Simulation summary

reaction Ru(acac)3(g) + 9 NH3(g) → Ru(s) + 9 HCN(g) + 6 CO(g) + 39/2 H2(g), acac: acetylacetonate | rev-vdW-DF2 (remark: this method missed its lab check, putting depositions too far uphill) | reaction energy (electronic): 28.34 eV | Gibbs free energy of reaction at 200 °C and 1 bar partial pressure of each gas: 7.37 eV | Gibbs free energy of reaction at 300 °C and 1 bar partial pressure of each gas: 4.01 eV | Gibbs free energy of reaction at 400 °C and 1 bar partial pressure of each gas: 0.61 eV
reaction MoO2(acac)2(g) + 4 NH3(g) → Mo(s) + 4 HCN(g) + 6 CO(g) + 11 H2(g), acac: acetylacetonate | rev-vdW-DF2 (remark: this method missed its lab check, putting depositions too far uphill) | reaction energy (electronic): 19.08 eV | Gibbs free energy of reaction at 200 °C and 1 bar partial pressure of each gas: 5.61 eV | Gibbs free energy of reaction at 300 °C and 1 bar partial pressure of each gas: 3.40 eV | Gibbs free energy of reaction at 400 °C and 1 bar partial pressure of each gas: 1.16 eV
reaction 2 MoOCl4(g) + 7/6 Si3H8(g) → MoSi2(s) + MoO2Cl2(g) + 3/2 SiCl4(g) + 14/3 H2(g) | rev-vdW-DF2 (remark: this method missed its lab check, putting depositions too far uphill) | reaction energy (electronic): -5.65 eV | Gibbs free energy of reaction at 200 °C and 1 bar partial pressure of each gas: -7.61 eV | Gibbs free energy of reaction at 300 °C and 1 bar partial pressure of each gas: -7.98 eV | Gibbs free energy of reaction at 400 °C and 1 bar partial pressure of each gas: -8.35 eV
the reaction RhCp(CO)2(g) + 1/2 H2(g) → Rh(s) + CpH(g) + 2 CO(g) | r2SCAN+rVV10//rev-vdW-DF2 (remark: this method missed its lab check, putting depositions too far uphill) | reaction energy (electronic): 1.46 eV | Gibbs free energy of reaction at 200 °C and 1 bar partial pressure of each gas: 0.37 eV | Gibbs free energy of reaction at 300 °C and 1 bar partial pressure of each gas: 0.15 eV | Gibbs free energy of reaction at 400 °C and 1 bar partial pressure of each gas: -0.07 eV
the reaction Ir(C2H4)2(acac)(g) + 7 HCOOH(g) → Ir(s) + 16 CO(g) + 29/2 H2(g), acac: acetylacetonate | rev-vdW-DF2 (remark: this method missed its lab check, putting depositions too far uphill) | reaction energy (electronic): 19.74 eV | Gibbs free energy of reaction at 200 °C and 1 bar partial pressure of each gas: 1.24 eV | Gibbs free energy of reaction at 300 °C and 1 bar partial pressure of each gas: -1.84 eV | Gibbs free energy of reaction at 400 °C and 1 bar partial pressure of each gas: -4.94 eV
the reaction Ni(CO)4(g) + SiH3N(CH3)2(g) → NiSi(s) + CH3NCH2(g) + 4 CO(g) + 2 H2(g) | optB88-vdW//rev-vdW-DF2 (remark: this method missed its lab check, putting depositions too far uphill) | reaction energy (electronic): 3.19 eV | Gibbs free energy of reaction at 200 °C and 1 bar partial pressure of each gas: -0.32 eV | Gibbs free energy of reaction at 300 °C and 1 bar partial pressure of each gas: -0.97 eV | Gibbs free energy of reaction at 400 °C and 1 bar partial pressure of each gas: -1.61 eV
the reaction 1/2 Mo(s) + H2O(g) → 1/2 MoO2(s) + H2(g) | r2SCAN+rVV10//rev-vdW-DF2 (remark: not checked against measurements) | reaction energy (electronic): -0.76 eV | Gibbs free energy of reaction at 200 °C and 1 bar partial pressure of each gas: -0.72 eV | Gibbs free energy of reaction at 300 °C and 1 bar partial pressure of each gas: -0.67 eV | Gibbs free energy of reaction at 400 °C and 1 bar partial pressure of each gas: -0.63 eV
reaction Ta(CH3)3Cl2(g) + 5 Al(CH3)3(g) → Al3Ta(s) + 3/2 Al(CH3)2Cl(g) + 1/2 AlCl(g) + 15 CH3(g) | RPBE//rev-vdW-DF2 (remark: this method missed its lab check, putting depositions too far uphill) | reaction energy (electronic): 23.29 eV | Gibbs free energy of reaction at 200 °C and 1 bar partial pressure of each gas: 15.07 eV | Gibbs free energy of reaction at 300 °C and 1 bar partial pressure of each gas: 13.62 eV | Gibbs free energy of reaction at 400 °C and 1 bar partial pressure of each gas: 12.20 eV